Formula	Symmetry	System	Functional	Calculated energy band gap [eV]
Ge3ZnO4	Pm	-	DD-RSH-CAM	2.32
tetragonal Hf4TiN5	No. 87	-	HSE06	0.00
tetragonal YbFe4Ge2	No. 136	(100) slab, 3.5 Å film	HSE06	0.00
eta-AuSn4	No. 68	(010) slab, 11.8 Å film	vdW-DF-C09	0.00
PdTe	-	(11-20) thin film, about 10 Å thick, with Pt for the outermost Pd	PBEsol	0.00
tetragonal NbGeAs	No. 129	(100) slab, 7.1 Å film	HSE06	0.00
orthorhombic TiCoGeSi	No. 31	(100) slab, 5.7 Å film	r2SCAN+rVV10	0.00
tetragonal Mg4Pt5Al	No. 123	(101) slab, 8.6 Å film	v2-sregTM	0.00